{"compound": "amorphous Al2O3 with 7.2 OH per nm², carrying the product of MoF6 → MoF5* + F* (with one of the surface's O pulled off it and onto the Mo in the product's settled form, so that the unit has no bond to the surface)", "system": "reaction MoOF5* + H2 → MoHF5(OH)*, 1.11 nm² surface unit cell, gas-phase pressure of 10 Pa", "method": "transition-state theory on optB88-vdW//r2SCAN+rVV10", "remark": "not checked against measurements; one patch of a glass that a learned potential made; the precursor's own reaction is doubtful; the product can fall back, so it assumes a further step that takes 1 s; the slab has a lower form; with estimated vibrations", "log10 of the net rate per site in s⁻¹ at 150 °C, ignoring competing reactions": -28.1, "log10 of the net rate per site in s⁻¹ at 250 °C, ignoring competing reactions": -24.9, "log10 of the net rate per site in s⁻¹ at 350 °C, ignoring competing reactions": -22.8, "log10 of the net rate per site in s⁻¹ at 450 °C, ignoring competing reactions": -21.3}
{"compound": "SiHN(CH3)2_ad → SiN(CH3)2_ad + H_ad on δ-Ni2Si (100) (Ni-terminated, axes b < a < c)", "method": "harmonic transition-state theory on r2SCAN+rVV10//rev-vdW-DF2", "remark": "the same calculation in rev-vdW-DF2 missed its lab check on barriers", "log10 k_fwd (s⁻¹) at 200 °C": 10.4, "log10 k_fwd (s⁻¹) at 300 °C": 11.0, "log10 k_fwd (s⁻¹) at 400 °C": 11.4, "log10(k_rev/s⁻¹) at 300 °C, per site at unit coverages": 12.8}
{"compound": "surface reaction CH3CH2CH_ads → CH3CH2C_ads + H_ads on single-crystal Ru(10-15)", "method": "optB88-vdW//rev-vdW-DF2", "remark": "not checked against measurements", "ΔEr (each adsorbed species calculated separately) [eV]": -0.50}
{"compound": "alpha-quartz SiO2", "space_group": "P3221", "system": "S on O's site next to interstitial H, charge +1, atom: O with 2 Si at 1.59 to 1.64 Å, 2.9 Å from the defect", "method": "DFT (r2SCAN)", "ground-state partial charge on oxygen from Bader analysis [e]": -1.61, "O Bader charge variation ΔQ with respect to the perfect lattice [e]": 0.01}
{"compound": "InGaZnO4 (amorphous, low density, 5.24 g/cm³)", "system": "O atom (bonded to 2 In and 1 Ga; 2.99 Å from the defect) at an O vacancy holding one H (charge -1; as H on metal; the missing O was bonded to 2 In and 1 Ga; nearest metals Ga at 1.8 Å, In at 2.2 Å, In at 2.5 Å, Ga at 3.2 Å and In at 3.5 Å)", "method": "DFT (r2SCAN)", "remark": "not checked against measurements; a learned potential made the glass; metals trap two of the electrons, and in HSE06 such forms are almost never as stable as charge +1; includes a lasting rearrangement of the glass; without the cell's charged background, about 0.2 eV higher per unit of positive charge; with the core hole its sign may differ", "initial-state contribution to the O 1s binding energy shift from the average over O atoms in the defect-free film [eV]": -0.44, "O 1s binding energy shift in the initial-state approximation, relative to the same atom without the defect [eV]": -0.03}
{"compound": "tetragonal (P42/nmc) HfO2 with Sc on 12.5% of the cation sites and compensating vacancies on 3.12% of the O sites", "system": "clamped to the polar phase's (111) plane at +2% biaxial strain, in its own lowest orientation, one quasi-random Hf28Sc4O62 cell", "method": "r2SCAN+rVV10", "remark": "not checked against measurements; the tetragonal cell is distorted, and is tetragonal only on average", "direction-averaged optical permittivity": 4.65}
{"compound": "p(2×2)-reconstructed clean Si(100) with buckled dimers", "system": "one impact of a neutral 12 eV He atom, incident along the normal, aimed at a point 0.1 Å from the middle of the widest gap between the top atoms, on a line that passes 2.00 Å from Si 1.4 Å below the top and 0.10 Å from Si 2.7 Å below the top, slab at 0 K", "method": "r2SCAN molecular dynamics", "remark": "one trajectory, not a mean", "E_kin of the remaining atoms at the final time step (100 fs) [eV]": 2.27, "change in potential energy ΔU at the end of the trajectory, t = 100 fs [eV]": 1.85, "accumulated damping loss E_damp to the surrounding solid at the last time step (t = 100 fs) [eV]": 0.04}
{"compound": "Na on Mo's site in free-standing monolayer 2H-MoS2", "method": "r2SCAN+rVV10", "remark": "not checked against measurements", "ΔHf of the neutral defect from bcc Na and bcc Mo [eV]": 5.56}
{"compound": "a-HfO2 (6.7 OH/nm²)", "system": "MoO2Cl2 adsorbed on a full inhibitor layer of 3-hexyne (bound by hexyne + H* → C6H11*; 2.5 per nm²), slab cell with a surface area of 1.19 nm²", "method": "HSE06-D3(BJ)//r2SCAN+rVV10", "remark": "not checked against measurements; one patch of a glass that a learned potential made", "adsorption energy for molecular (undissociated) adsorption, negative if favorable [eV]": -0.50}
{"compound": "Co", "space_group": "P63/mmc", "system": "cleavage through a sheet of Zr on Co sites in the (0001) plane, 4.78 Zr per nm² or 1 per 4 primitive cells of the plane, neutral cell, cut between atomic planes 1.98 Å apart", "method": "RPBE on rescaled PBEsol geometries", "remark": "not checked against measurements", "change in rigid work of separation per Zr atom relative to the pure crystal [eV]": -0.32, "rigid-block cohesive strength estimated at the separation of maximum traction in PBEsol [GPa]": 25.9, "peak traction change Δσ_max/σ_max,0 relative to the pure crystal (estimated at the PBEsol peak opening) [%]": -10.3}
{"compound": "Mg substituting for Ti at the head-to-tail 90° (101) domain wall in tetragonal PbTiO3", "system": "charge state -2, defect at fractional coordinates (0.5, 0.5, 0.5) of the nonpolar parent cell, one defect per 89 Å² of domain wall", "method": "r2SCAN on r2SCAN+rVV10 geometries", "remark": "not checked against measurements; the periodic cell distorts the wall's potential step; uncorrected for its images' field, which can attract the wall; a lower bound", "Ea for domain-wall motion past the defect (overall, easy direction) [eV]": 0.202, "overall migration barrier of the domain wall past the defect in the harder direction [eV]": 0.203}
{"compound": "cleavage of the Si-N bond in SiF3-NH2 (a Si3N4 model cluster) by aqueous F⁻", "system": "3 additional explicit water molecules, 1 M etchant, associative mechanism", "method": "ωB97M-V/SMD//B3LYP-D4", "remark": "this method missed its lab check", "ΔE_elec of TS4 (Si–N cleavage) vs. separated reactants [kJ/mol]": -107.8, "electronic energy of the exit-channel complex relative to the separated-reactant asymptote [kJ/mol]": -145.5}
{"compound": "dissociative electron ionisation of an isolated GeH(SiH3) molecule into Ge(SiH3)⁺, atomic hydrogen and 2 outgoing electrons", "method": "PBE0-D3(BJ)//ωB97X-D3(BJ)", "remark": "not checked against measurements", "thermodynamic threshold (T = 0 K) [eV]": 10.34}
{"compound": "the reaction CH3* → CH2* + H* on Si-terminated Mo3Si(110)", "method": "rev-vdW-DF2", "length of the breaking C-H bond in the transition state [angstrom]": 1.76, "transition-state imaginary-mode wavenumber with immobile slab atoms, sign dropped [cm⁻¹]": 871, "Q_ads^TS (Bader, net) [e]": -1.00, "zero-point energy contribution to the forward activation barrier [eV]": -0.13}
{"compound": "CH3CHCH adsorbed on Si-terminated PtSi(011) (axes b < a < c)", "method": "optB88-vdW//rev-vdW-DF2", "remark": "the same calculation in rev-vdW-DF2 missed its lab check", "formation energy ΔEf with respect to gaseous CH4 and H2 [eV]": 1.93}
{"compound": "amorphous In-Zn-O with In:Zn = 1:1", "system": "O atom (bonded to 2 In and 2 Zn; 2.54 Å from the defect) at an O vacancy holding two H (charge 0; as two H on metals; the missing O was bonded to 2 In and 1 Zn; nearest metals Zn at 1.9 Å, In at 2.0 Å, In at 2.1 Å, In at 3.1 Å and In at 3.4 Å)", "method": "DFT (r2SCAN)", "remark": "not checked against measurements; a learned potential made the glass; includes a lasting rearrangement of the glass; with the core hole its sign may differ", "initial-state contribution to the O 1s binding energy shift from the average over O atoms in the defect-free film [eV]": 0.14, "O 1s binding energy shift in the initial-state approximation, relative to the same atom without the defect [eV]": -0.10}
{"compound": "surface reaction CH2C(O)N_ads → CH2CN_ads + O_ads on single-crystal Cu(111)", "method": "r2SCAN+rVV10//rev-vdW-DF2", "remark": "not checked against measurements", "ΔEr (each adsorbed species calculated separately) [eV]": 0.12}
{"compound": "the reaction SiH3OC(CH3)(CHC(CH3)(O))* → acac* + SiH3* on Mo(110)", "system": "acac: acetylacetonate", "method": "harmonic transition-state theory on optB88-vdW//rev-vdW-DF2", "remark": "the same calculation in rev-vdW-DF2 missed its lab check on barriers; it probably has a faster way to split", "log10(k_rev/s⁻¹) at 300 °C, per site at unit coverages": 4.3, "log₁₀ of the surface reaction probability per collision from the gas phase at 300 °C": 0.0}
{"compound": "β-Si3N4(0001) with 6.0 F and 6.0 NH per nm²", "system": "Hf atom (in C4H12HfO4; bonded to 4 O, and to F of the surface) of reacted Hf(OMe)4 (turned into C4H12FHfO4 (with F from the slab, on Si)), coverage 0.67 × 10¹⁴ cm⁻²", "method": "r2SCAN ΔSCF on r2SCAN+rVV10 geometries", "remark": "not checked against measurements; other products may be lower; less sure for a transition metal in a compound", "core-level Hf 4f7/2 binding-energy shift (relative to Hf bonded to 4 O in gaseous Hf(OMe)4) [eV]": -0.12, "initial-state part of the Hf 4f7/2 shift (relative to Hf bonded to 4 O in gaseous Hf(OMe)4) [eV]": 0.68, "final-state (screening) part of the Hf 4f7/2 shift (relative to Hf bonded to 4 O in gaseous Hf(OMe)4) [eV]": -0.80}
{"compound": "the transition state of the gas-phase reaction SiCl3(CH2CH2CH3) + Si(O)(OSiH3)3 → SiCl3(CHCH2CH3) + Si(OH)(OSiH3)3", "system": "doublet path; second reactant: a molecular model of a non-bridging oxygen, which is an Si-O radical; surface modeled: silica", "method": "ωB97X-D3(BJ)", "breaking carbon–hydrogen bond distance [angstrom]": 1.17, "bond order (Mayer) of the C–H bond undergoing cleavage": 0.73, "interatomic distance R(O-H) of the incipient bond [angstrom]": 1.45, "MBO(O···H) for the bond being formed": 0.22}
{"compound": "clean Ge(001)-2×1", "system": "band of the Si-H stretch of SiH3 bonded to Si (the lower in wavenumber of 2 such; one mode per cell) at the reacting site after the step Si2H6(g) → Si2H5* + H* (at neighbouring atoms of two dimers in one row (bare Ge and bare Ge)), 2.6 nm² cell", "method": "rev-vdW-DF2", "remark": "the product may have lower forms", "mean bond length ⟨r⟩ of the stretching bonds [angstrom]": 1.508}
{"compound": "pristine (100) surface of TiN", "system": "reaction Ru(dmbd)(CO)3 → Ru(CO)3* + dmbd* (Ru(dmbd)(CO)3 = tricarbonyl(2,3-dimethylbutadiene)ruthenium) at a full inhibitor layer of acetic acid (bound by AcOH → C2H3O2* + ½ H2; 5.6 per nm²), slab cell with a surface area of 1.78 nm²", "method": "rev-vdW-DF2//r2SCAN+rVV10", "remark": "not checked against measurements; from a constrained structure, not a true saddle; its electronic state is in doubt", "Ea from the adsorbed state [eV]": 4.47}